Simulation summary

Crystal	Symmetry	Case	Functional	VBM depth below vacuum [eV]
SnCdPb3Te5	Cm, monoclinic	(010) surface plane, 9.0 Å slab	r2SCAN meta-GGA	5.0
MgCd5Te6	Cm	(010) surface, 6.9 Å film	BLYP	5.1
Pb2AuI7	P-1	(100) surface, 17.3 Å film	HISS	6.7
Pt3Ti2Se10	C2/m, monoclinic	nanosheet, 1L nanosheet	EV93	4.8
RbAgO2	Cmcm	(100) surface, 7.0 Å film	DFT (PBEsol)	4.0
MoInO4	P21/c	(001) surface, 7.3 Å film	DFT (PBEsol)	6.3
VNa2KSe4	I-42m, tetragonal	(100) surface plane, 3.7 Å slab	HSE06 hybrid DFT	5.9
MnKF3	-	thin (100)-oriented layer, t ≈ 9 Å, outermost F atoms replaced with Cl	r2SCAN meta-GGA	5.9